compound & symmetry & theory & remark & result \\
\hline
Ge3C & P3m1 & PET-MAD-S 1.6 (machine-learned potential) & - & softest optical mode frequency at q = 0 (negative if unstable) 92.85 1/cm \\
MnFe6 & C2/m & MEAM (force field) & - & softest optical mode frequency at q = 0 (negative if unstable) 85.87 1/cm \\
CoNiGeSi & Pmn21 & MACE-MPA-0 (machine-learned potential) & - & softest optical mode frequency at q = 0 (negative if unstable) 122.5 1/cm \\
HfMoN2 & P-6m2 & PET-OMat-S (machine-learned potential) & - & softest optical mode frequency at q = 0 (negative if unstable) 154.1 1/cm \\
Co2 Fe3 Ni1 & Cmmm & MEAM (force field) & doubtful: it relaxed to a cell whose proportions differ from the given one's by over 8% & softest optical mode frequency at q = 0 (negative if unstable) 61.02 1/cm \\
Fe5PtNi4 & Pmmm & EAM (force field) & - & softest optical mode frequency at q = 0 (negative if unstable) 27.44 1/cm \\
Nb1 O4 Y1 & P2/c & DFT-PBE & - & softest optical mode frequency at q = 0 (negative if unstable) 128.5 1/cm \\
Hg1 Se1 Te1 Zn1 & R3m & Stillinger-Weber (force field) & - & softest optical mode frequency at q = 0 (negative if unstable) 57.66 1/cm \\
Ga1 In1 O6 Sc2 & P-3m1 & DFT-PBEsol & - & softest optical mode frequency at q = 0 (negative if unstable) 68.93 1/cm; ε∞ (isotropic average) 4.783; directionally averaged long-wavelength refractive index 2.187; birefringence Δn (ne − no) -0.047 \\
In1 N3 Sc1 Y1 & Imm2 & r2SCAN+D3(BJ)-ATM & - & softest optical mode frequency at q = 0 (negative if unstable) 125.1 1/cm \\
In2Ga2AlP5 & R3m & PET-OMat-S+D3(BJ) (machine-learned potential) & - & softest optical mode frequency at q = 0 (negative if unstable) 40.70 1/cm \\
Ga1 Ni2 Sb1 & Pmn2_1 & PET-OMat-S (machine-learned potential) & - & softest optical mode frequency at q = 0 (negative if unstable) 80.92 1/cm \\